Co2Sb (P4/nmm), (100) surface, 7.4 Å film by DFT (PBEsol) → magnetic moment 0.74 μB per atom
CoCu (#164), (10-10) surface plane, 4.3 Å film by DFT (PBE) → magnetic moment 0.87 μB per atom
Ni, (001) film, about 9 Å thick by DFT (PBE) → magnetic moment 0.69 μB per atom
VSnS4 (#10), nanosheet, 2 layers by DFT (LDA) (remark: doubtful: the cells may differ in a second way, such as a distortion that only some of them made, so their differences needn't come from the stated change) → magnetic moment 0.11 μB per atom